Simulation summary

Li2ZrBr6 (P-31m)
functional: HSE06
calculated smallest valence-to-conduction band separation at the same k-point: 3.87 eV
calculated Eg^SOC: 3.63 eV

Sr3Rh2Sn7 (Cmmm)
functional: r2SCAN
calculated Eg: 0.00 eV

(001) PbFCl-type lanthanum fluorosulfide surface
functional: band alignment in G0W0 (on r2SCAN's bands)
E_vac − E_VBM (G0W0, lowest-energy surface): 7.46 eV
electron affinity χ at the G_0W_0 level: 4.43 eV

(11-20) NbSn2 surface (P6_222)
functional: r2SCAN
E_vac − EF: 4.22 eV

Mg7NiO8 (P4/mmm), (112) surface
functional: r2SCAN+U
surface energy per unit area: 3.18 J/m²

Mn2As3O6Br (P2/c)
functional: r2SCAN+U+rVV10
formation energy per atom: -1.54 eV per atom

ordered Sc0.5Al0.5N (Pna2_1)
functional: derived from a search for surface states (r2SCAN)
remark: may differ on a face or cut of like energy
fraction of the bulk semilocal band gap retained at the surface: 76 %

strontium yttrium tantalate (Sr2YTaO6) (P2_1/c)
functional: HSE06
magnetization M: 0.00 μB per atom

Pb2MoO5 (C2/m), (11-1) surface, another cut
functional: r2SCAN+rVV10
surface energy per unit area: 0.43 J/m²

Mg3Sn2O7 (Cmc2_1)
functional: HSE06
calculated Eg: 4.24 eV

(010) ZnAl2GeN4 surface (Pmn2_1)
functional: HSE06, as a correction to r2SCAN
remark: about 0.6 eV less on a face of like energy
HSE06 E_vac − E_VBM at the most stable surface: 6.88 eV
HSE06 electron affinity: 2.43 eV

Ba3Ta4O12F2 (R-3m)
functional: the study of doping limits (r2SCAN, against HSE06's band edges)
depth of the n-type pinning level below the bottom of the conduction band: 0.60 eV
EF − EV at the p-type doping limit: 2.13 eV

pyrite-type MgSe2 (Pa-3)
functional: r2SCAN+rVV10
V/N: 22.2 Å³ per atom

potassium dititanate (K2Ti2O5) (C2/m)
functional: HSE06
calculated Eg: 5.18 eV

In3SnO6 (R-3)
functional: r2SCAN
K0: 152 GPa

Bi8CuSi7O28 (P1)
functional: r2SCANh
D_calc: 6.63 g/cm³
energy above the lowest-energy combination of other phases: 96 meV/atom

LaMg5Ga2 (Immm), (121) surface
functional: r2SCAN+rVV10
E_vac − EF: 3.79 eV

AgTi8O12(SO4)7 (P1)
functional: r2SCAN
maximum on-site magnetic moment: 0.84 μB
magnetic polarization J: 0.00 T

HfVSi (P4/nmm)
functional: r2SCAN
V/N: 15.8 Å³ per atom

(201) CuSbSe surface (Pnma)
functional: r2SCAN+rVV10
surface energy per unit area: 0.50 J/m²

(100) Sr5O4 surface (I4/m)
functional: r2SCAN
surface energy per unit area: 0.53 J/m²

Ba3Np2O7 (I4/mmm)
functional: r2SCAN
D_calc: 7.55 g/cm³
energy above the lowest-energy combination of other phases: 24 meV/atom
cohesive energy (E_coh): 6.19 eV per atom

famatinite In0.25Ga0.75As
functional: r2SCAN
formation energy per atom: -0.43 eV per atom

Ti3Nb2Ga3 (P63/mcm), (11-21) surface
functional: r2SCAN
surface energy per unit area: 2.27 J/m²

As2Se2S (C2/m), Li_i
functional: the study of a defect (r2SCAN+rVV10, against HSE06's band edges)
E_f(defect) at EF = (EV + EC)/2 for the most favorable chemical potentials: 0.49 eV
energy to form the interstitial from its elemental reservoir at a mid-gap Fermi level: -1.77 eV

rhombohedral K2Sn2O3
functional: r2SCAN
elastic shear modulus: 24 GPa
tensile modulus: 59 GPa

CaFe2O4-type strontium yttrium oxide
functional: the study of doping limits (r2SCAN+rVV10, against HSE06's band edges)
depth of the n-type pinning level below the bottom of the conduction band: 0.16 eV
EF − EV at the p-type doping limit: 0.78 eV

Ba2MnSe3 (Pnma)
functional: r2SCAN+rVV10
formation energy per atom: -1.94 eV per atom

(110) BaCu2GeTe4 surface (Ama2)
functional: r2SCAN+rVV10
surface energy per unit area: 0.35 J/m²

(0001) rhombohedral antimony surface, slab: large
functional: RPBE
DFT-RPBE OOH adsorption energy: 4.142 eV

HfTaC2 (Pmmn), no spin
functional: r2SCAN
V/N: 11.7 Å³ per atom

NpNi2Si2 (I4/mmm)
functional: r2SCAN
maximum on-site magnetic moment: 3.53 μB
magnetic polarization J: 0.00 T
modulus of the electron spin polarization P(EF): 0.00 %
energy advantage of parallel spin alignment over the best alternative arrangement: -24 meV per magnetic atom